a-Si0.7Al0.3O1.85/GaAs interface; dielectric-dependent PBE0 (remark: a learned potential made the glass; this method failed its lab check); theoretical forbidden gap width of the dielectric: 8.938 eV
a-Ti0.7Al0.3O1.85/InGaP2 interface; dielectric-dependent PBE0 (remark: a learned potential made the glass; this method failed its lab check); theoretical forbidden gap width of the dielectric: 5.290 eV
a-Si0.6La0.4O1.8/4H-SiC interface; dielectric-dependent PBE0 (remark: a learned potential made the glass); theoretical forbidden gap width of the dielectric: 7.354 eV
a-Be0.5Lu0.5O1.07N0.12/GaN interface; dielectric-dependent PBE0 (remark: a learned potential made the glass); theoretical forbidden gap width of the dielectric: 5.381 eV
a-Hf0.9Zn0.1O1.63N0.18/GaN interface; dielectric-dependent PBE0 (remark: a learned potential made the glass); theoretical forbidden gap width of the dielectric: 5.116 eV
a-Ta0.8Y0.2O2.3/4H-SiC interface; dielectric-dependent PBE0 (remark: a learned potential made the glass); theoretical forbidden gap width of the dielectric: 5.570 eV
amorphous Al0.8Zn0.2O1.4 on GaN; dielectric-dependent PBE0 (remark: a learned potential made the glass); theoretical forbidden gap width of the dielectric: 6.454 eV
a-Al0.8Ti0.2O1.6/Si3Ge interface; dielectric-dependent PBE0 (remark: a learned potential made the glass; this method failed its lab check); theoretical forbidden gap width of the dielectric: 6.313 eV
a-AlO1.29N0.14/InGaAs2 interface; dielectric-dependent PBE0 (remark: a learned potential made the glass; this method failed its lab check); theoretical forbidden gap width of the dielectric: 6.480 eV
a-Hf0.7La0.3O1.35N0.34/GaN interface; dielectric-dependent PBE0 (remark: a learned potential made the glass); theoretical forbidden gap width of the dielectric: 4.382 eV
a-Mg0.6Lu0.4O1.03N0.11/Ge interface; dielectric-dependent PBE0 (remark: a learned potential made the glass; this method failed its lab check); theoretical forbidden gap width of the dielectric: 4.556 eV
amorphous B0.6Ta0.4O1.9 on monolayer MoSe2; dielectric-dependent PBE0 (remark: a learned potential made the glass; this method failed its lab check); theoretical forbidden gap width of the dielectric: 6.769 eV
a-B0.7La0.3O1.09N0.27/GaN interface; dielectric-dependent PBE0 (remark: a learned potential made the glass); theoretical forbidden gap width of the dielectric: 6.359 eV
a-Ti0.9Ta0.1O2.05/GaN interface; dielectric-dependent PBE0 (remark: a learned potential made the glass); theoretical forbidden gap width of the dielectric: 4.655 eV
a-Al2Hf2O7/AlGaAs2 interface; dielectric-dependent PBE0 (remark: a learned potential made the glass; this method failed its lab check); theoretical forbidden gap width of the dielectric: 6.642 eV
a-Mg0.8Al0.2O0.67N0.29/GaN interface; dielectric-dependent PBE0 (remark: a learned potential made the glass); theoretical forbidden gap width of the dielectric: 3.861 eV
amorphous Ge1O1.71N0.19 on GaN; dielectric-dependent PBE0 (remark: a learned potential made the glass); theoretical forbidden gap width of the dielectric: 5.841 eV
a-Hf0.9Mg0.1O1.9/GaN interface; dielectric-dependent PBE0 (remark: a learned potential made the glass); theoretical forbidden gap width of the dielectric: 5.991 eV
a-GaNdO3/InGaAs2 interface; dielectric-dependent PBE0 (remark: a learned potential made the glass; this method failed its lab check; 4f levels left out); theoretical forbidden gap width of the dielectric: 5.163 eV
a-Ta0.6Dy0.4O2.1/4H-SiC interface; dielectric-dependent PBE0 (remark: a learned potential made the glass; 4f levels left out); theoretical forbidden gap width of the dielectric: 5.956 eV
a-La0.6Tm0.4O1.5/4H-SiC interface; dielectric-dependent PBE0 (remark: a learned potential made the glass; 4f levels left out); theoretical forbidden gap width of the dielectric: 5.380 eV
a-Hf0.7Nb0.3O1.84N0.2/InGaAs2 interface; dielectric-dependent PBE0 (remark: a learned potential made the glass; this method failed its lab check); theoretical forbidden gap width of the dielectric: 4.744 eV
a-Mg0.8Al0.2O1.1/GaN interface; dielectric-dependent PBE0 (remark: a learned potential made the glass); theoretical forbidden gap width of the dielectric: 6.067 eV
amorphous Y0.9Si0.1O1.55 on monolayer MoS2; dielectric-dependent PBE0 (remark: a learned potential made the glass; this method failed its lab check); theoretical forbidden gap width of the dielectric: 6.023 eV
a-Dy0.7Si0.3O1.65/4H-SiC interface; dielectric-dependent PBE0 (remark: a learned potential made the glass; 4f levels left out); theoretical forbidden gap width of the dielectric: 6.506 eV
amorphous Dy0.8Zr0.2O1.6 on GaN; dielectric-dependent PBE0 (remark: a learned potential made the glass; 4f levels left out); theoretical forbidden gap width of the dielectric: 5.864 eV
amorphous Si0.6Al0.4N1.2 on Ga2AsSb; dielectric-dependent PBE0 (remark: a learned potential made the glass; this method failed its lab check); theoretical forbidden gap width of the dielectric: 4.327 eV
amorphous Sc0.6Mg0.4O1.3 on InGaSb2; dielectric-dependent PBE0 (remark: a learned potential made the glass; this method failed its lab check); theoretical forbidden gap width of the dielectric: 6.053 eV
amorphous Ho2O3 on Ge; dielectric-dependent PBE0 (remark: a learned potential made the glass; this method failed its lab check; 4f levels left out); theoretical forbidden gap width of the dielectric: 5.244 eV
amorphous Y0.7Al0.3O1.09N0.27 on monolayer WS2; dielectric-dependent PBE0 (remark: a learned potential made the glass; this method failed its lab check); theoretical forbidden gap width of the dielectric: 4.463 eV
a-Ti0.7Nb0.3O1.84N0.2/GaN interface; dielectric-dependent PBE0 (remark: a learned potential made the glass); theoretical forbidden gap width of the dielectric: 4.100 eV
a-HfO2/GaN interface; dielectric-dependent PBE0 (remark: a learned potential made the glass); theoretical forbidden gap width of the dielectric: 6.236 eV